Bi2Sb2P3Br3 in Cm by PET-OMAD-S (machine-learned potential) → E_f 0.01 eV atom⁻¹
W3AlC2 in P63/mmc, uniaxial strain ε = -2.4% along [0001] by r²SCAN → electronic density of states near the Fermi level (within about 0.4 eV) 0.640 states/eV per atom
Sr3Zr3In2N2 in P-4m2, -2.4% biaxial strain in the (001) plane by PET-OMat-S (machine-learned potential) → energy relative to the unstrained structure 11.57 meV/atom, mean in-plane stress σ∥ (positive = tensile) -3.432 GPa
Ga3AlN4 in P3m1, +1.2% shear deformation between [0001] and [1-100] by PBE0@PBE → calculated bandgap energy 4.14 eV; vs experimental value: Al0.25Ga0.75N (alloy, amorphous): optical gap = 4.1 eV (film, from transmission cutoff near 300 nm, UV-visible transmission)
Li2Fe2PAs in P4mm, spins antiparallel between neighbouring (001) planes by LAK → electronic density of states near the Fermi level (within about 0.4 eV) 0.533 states/eV per atom, maximum spin magnetic moment on a single atom 2.380 μB
Ga7PAs6 in R3 by GFN1-xTB (tight binding) → Hill shear modulus 29.09 GPa, modulus of elasticity (Hill average) 74.66 GPa, C11 100.6 GPa, C12 38.64 GPa, C13 33.42 GPa, C33 105.0 GPa
Zr2Ga6C in Fm-3m by PBEsol → cell volume per atom 16.0 Å3/atom
Co2NiPt2CuAl6 in Pmm2, uniaxial strain ε = +2.4% along [001] by PBEsol → electronic density of states near the Fermi level (within about 0.4 eV) 0.415 states/eV per atom, energy relative to the unstrained structure 4.392 meV/atom, uniaxial stress (+ tensile, − compressive) 4.375 GPa
Ti2HfMoC4 in C2/m by r²SCAN → E_f -0.82 eV atom⁻¹
HfGeSi2O8 in I-4m2 by PBEsol → cell volume per atom 10.2 Å3/atom
FeNi2 in Cmmm, +1.5% biaxial strain in the (100) plane by RPBE → electronic density of states near the Fermi level (within about 0.2 eV) 0.821 states/eV per atom, DOS spin polarization near EF -62.39 %, maximum spin magnetic moment on a single atom 2.826 μB
Sr2RuTaO6 in P4/mmm, +1.6% biaxial strain in the (001) plane by HSE03 → calculated bandgap energy 0.00 eV
Cu3NiSb3As5 in Pm by PBE → electronic density of states near the Fermi level (within about 0.4 eV) 0.448 states/eV per atom
zinc-blende gallium(III) antimonide in F-43m, (001)-plane biaxial strain: -2% by PBE → cell volume per atom 29.3 Å3/atom
beta-quartz silicon(IV) oxide, under 9 GPa by PBE+D3(BJ) (remark: doubtful: it includes the strain energy of another functional's geometry) → enthalpy relative to the P3121 phase 109.7 meV/atom
C3GeSi6 in R3m by PBE → calculated bandgap energy 0.00 eV
Li4BaMgSi2 in Pmm2 by MACE-MPA-0 (machine-learned potential) (remark: doubtful: it relaxed to a cell whose proportions differ from the given one's by over 8%; without LO-TO splitting) → highest optical phonon frequency at Γ 426 cm⁻¹
Na2LiS3 in Amm2, -1% biaxial strain in the (001) plane by RPBE → directional harmonic mean hole mass ⟨1/mh*⟩⁻¹ 0.921 m_0
WMoS4 in P-6m2, uniaxial strain ε = +2.4% along [0001] by PBE+D3(BJ) → minimum optical phonon frequency ω_min at the Γ point (imaginary modes negative) 27.32 cm⁻¹, relative permittivity εr (electronic contribution, averaged over directions) 11.67
SnSi3Ge4 in Cm, Cm-ordered, unlike-pair fraction 46% by GFN1-xTB (tight binding) → energy per atom referenced to the Cm-ordered phase with 42% unlike pairs -7.391 meV/atom
RuCoNi in I4mm by PBEsol → electronic density of states near the Fermi level (within about 0.2 eV) 1.437 states/eV per atom, mean carrier speed at the Fermi energy 2.953 10⁵ m/s, DOS spin polarization near EF -4.03 %, Drude plasma energy ħω_p averaged over directions 6.082 eV, intraband plasma frequency ωp (E ∥ ab) 6.508 eV, bare c-axis plasma frequency ωp,c 5.124 eV
zirconium(IV) silicate (ZrSiO4) in P2/c, under 3 GPa by PBE → lattice constant a 5.304 Å, lattice parameter b 5.375 Å, c-axis lattice parameter 5.350 Å, ρ 4.490 g/cm^3, mean nearest-neighbour (NN) spacing 1.820 Å, minimum first-shell coordination distance d_min of O 1.772 Å; vs experimental value: ZrSiO4 (zircon, I41/amd) at ambient pressure: density = 4500 kg/m³
Zn2PbGeO6 in R3 by PBE (remark: doubtful: the gap is so narrow that the bands may be inverted) → directional harmonic mean hole mass ⟨1/mh*⟩⁻¹ 2.205 m_0
CuAu-ordered GaAlAs2 in P-4m2, (001)-plane biaxial strain: -1% by rSCAN → calculated bandgap energy 1.42 eV